Calculated properties

| formula | symmetry | theory | lowest optical phonon frequency at Γ (imaginary shown as negative) [cm^-1] |
|---|---|---|---|
| InIrMgZr | F-43m | SevenNet-0 (machine-learned potential) | 73.33 |
| Al5CoMoTi3 | P4mm | PET-OMat-S (machine-learned potential) | 71.35 |